Simulation summary

At the r2SCAN meta-GGA level, BaSr3Zn4Sn19 [R3m] shows a shear modulus of 18 GPa and a Young's modulus (Y) of 48 GPa.
At the r2SCAN meta-GGA level, Sc2S3 (010) [Fddd] shows a surface energy γ of 0.55 J m-2.